Simulation summary

When a C atom (in C4H11NSi; bonded to 3 H and C; C-C 1.52 Å) of reacted SiH3(NEt2) (split into C4H11NSi (on Al and Ru) and 2 × H (on Ru)) on clean RuAl(110) slab (θ = 1.00 nm⁻²) is calculated with r²SCAN on r²SCAN+rVV10 geometries (remark: other products may be lower), the Bader charge on C in the ground state is 0.01 e.